r2SCAN run on Cu₂SiSe₃ (Cc, no. 9) finished: shear modulus = 32 GPa, Young's modulus = 83 GPa
r2SCAN+rVV10 run on ZnSnAsP (I2₁2₁2₁, no. 24) finished: shear modulus = 39 GPa, Young's modulus = 99 GPa